DFT results

Formula & Symmetry & Theory & Energy of formation [eV per atom] \\
\hline
KIF6 & F-43m & PBE0 & -1.84 \\
Li5MnN4 & Pmmn & DFT (r2SCAN) & -0.59 \\
C$_4$PV$_5$ & P$\bar{6}$m2, #187 & DFT (PBE) & -0.50 \\
Na5Co2OsO8 & C2/m & DFT (r2SCAN) & -1.49 \\
Cr$_2$CsF$_6$ & C2, #5 & r²SCAN+U & -2.94 \\
RuTi$_2$Zr & P4/mmm, #123 & DFT (r2SCAN) & -0.37 \\
LaRb$_2$SbSe$_4$ & Cm, #8 & DFT (r2SCAN) & -1.42 \\
BN$_5$Sr$_2$ & R$\bar{3}$m, #166 & r²SCAN+rVV10 & -0.84 \\
TaWNi2B2 & P21/m & DFT (PBE) & -0.50 \\
Cl$_4$CsGa & I4$_1$/a, #88 & r²SCAN+rVV10 & -1.82 \\
BNaO$_3$Zn & C2/c, #15 & hybrid DFT (HSE06) & -1.99 \\
AgSc3Ru2Te3 & Imm2 & DFT (r2SCAN) & -0.71 \\